Calculated properties

r²SCAN+SOC run on MgScPt6 (P4/mmm) finished: density of states within about 0.4 eV of the Fermi energy = 0.696 states/eV per atom
r2SCAN meta-GGA run on tetragonal Au5InMn (P4/mmm, #123), Va_Mn⁰, cell size N_atoms = 28 finished: density of states within about 0.4 eV of the Fermi energy = 0.359 states/eV per atom, spin polarization near EF = -7.07 %, total spin moment per cell = 14 μ_B, largest local magnetic moment (spin contribution) = 4.484 μ_B
GGA-PBEsol run on hexagonal Co4Fe (P-6m2, #187), Ni_Fe, Ni doping level: 16.7% finished: density of states within about 0.4 eV of the Fermi energy = 1.187 states/eV per atom, spin polarization near EF = -28.55 %, total spin moment per cell = 49.46 μ_B, largest local magnetic moment (spin contribution) = 2.428 μ_B
GGA-PBEsol run on tetragonal Pt2Ta5V (P-4m2, #115), Al_Pt, substitution level 1/8 finished: density of states within about 0.4 eV of the Fermi energy = 0.940 states/eV per atom, total spin moment per cell = 0.000 μ_B, largest local magnetic moment (spin contribution) = 0.000 μ_B
r2SCAN meta-GGA run on orthorhombic AlN2Zr4 (Cmcm, #63), P_N, P doping level: 12.5% finished: density of states within about 0.4 eV of the Fermi energy = 0.403 states/eV per atom
DFT-LDA run on cubic palladium diselenide, Co_Pd, Co doping level: 25% finished: density of states within about 0.4 eV of the Fermi energy = 0.618 states/eV per atom
DFT-LDA run on tetragonal HfO4W (P4/nmm, #129) finished: density of states within about 0.4 eV of the Fermi energy = 0.700 states/eV per atom
HSE06 hybrid DFT run on tetragonal MgPt6Ti (P4/mmm, #123), Va_Mg⁰, cell size N_atoms = 32 finished: density of states within about 0.4 eV of the Fermi energy = 0.548 states/eV per atom
r2SCAN meta-GGA run on orthorhombic HfSiTi (Pnma, #62) finished: density of states within about 0.4 eV of the Fermi energy = 0.841 states/eV per atom
vdW-DF-C09 run on monoclinic Cd5HgO6 (C2/m, #12), Ga_Cd (site 2 of 3), substitution level 1/15 finished: density of states within about 0.4 eV of the Fermi energy = 0.038 states/eV per atom
GGA-PBEsol run on triclinic Au4InSi (P-1, #2), Va_Au⁰ (site 3 of 4), cell size N_atoms = 36 finished: density of states within about 0.4 eV of the Fermi energy = 0.321 states/eV per atom
HSE06 hybrid DFT run on monoclinic In2MgPdPt2Zr3 (Cm, #8) finished: density of states within about 0.4 eV of the Fermi energy = 0.336 states/eV per atom
GGA-PBEsol run on MoCoNi2 (I4/mmm), neutral Co-on-Ni antisite, 36-atom cell finished: density of states within about 0.4 eV of the Fermi energy = 1.128 states/eV per atom
r²SCAN+SOC run on monoclinic C3N4Nb6Ta (Cm, #8), Ta_Nb⁰ (site 6 of 6), cell size N_atoms = 42 finished: density of states within about 0.4 eV of the Fermi energy = 0.458 states/eV per atom
GAM run on Ru3Rh4Co7 (P3m1), Mn substituting for Co (site 1 of 7), 14.3% Mn finished: density of states within about 0.4 eV of the Fermi energy = 1.194 states/eV per atom, spin polarization near EF = -16.69 %, total spin moment per cell = 14.73 μ_B, largest local magnetic moment (spin contribution) = 3.213 μ_B
r2SCAN meta-GGA run on tetragonal Ag6As2Sr (P4/mmm, #123), Zn_Ag (site 1 of 3), substitution level 1/24 finished: density of states within about 0.4 eV of the Fermi energy = 0.301 states/eV per atom
DFT-LDA run on cubic Al15Co16W (Fm-3m, #225) finished: density of states within about 0.4 eV of the Fermi energy = 0.664 states/eV per atom, largest local magnetic moment (spin contribution) = 0.001 μ_B
HSE06 hybrid DFT run on tetragonal AlCo3Ga2 (P4/mmm, #123), Va_Al⁰, cell size N_atoms = 24 finished: density of states within about 0.4 eV of the Fermi energy = 0.188 states/eV per atom
r2SCAN meta-GGA run on tetragonal NiGa2O4 (nickel gallate) (I41/amd, #141), Ti_Ga, substitution level 1/8 finished: density of states within about 0.4 eV of the Fermi energy = 0.389 states/eV per atom, spin polarization near EF = -99.99 %, total spin moment per cell = 7 μ_B, largest local magnetic moment (spin contribution) = 1.558 μ_B
HSE06 hybrid DFT run on tetragonal Mo2TaW3 (P4/mmm, #123), Bi_W (next to 4 Mo and 4 W), substitution level 1/12 finished: density of states within about 0.4 eV of the Fermi energy = 0.432 states/eV per atom
r²SCAN+SOC run on NiAs-type SnCu (P63/mmc) finished: density of states within about 0.4 eV of the Fermi energy = 0.319 states/eV per atom
r2SCAN meta-GGA run on hexagonal CoCuIn2 (P6/mmm, #191), In_Co⁰, cell size N_atoms = 36 finished: density of states within about 0.4 eV of the Fermi energy = 0.375 states/eV per atom, spin polarization near EF = -20.91 %, total spin moment per cell = 11.19 μ_B, largest local magnetic moment (spin contribution) = 1.612 μ_B
GGA-PBEsol run on Sr2Zn5Ge3 (Cmm2), Li substituting for Zn (next to 1 Ge and 4 Zn), 1 in 15 finished: density of states within about 0.4 eV of the Fermi energy = 0.265 states/eV per atom
HISS run on cubic Mo7Nb9 (Pm-3m, #221) finished: density of states within about 0.4 eV of the Fermi energy = 0.663 states/eV per atom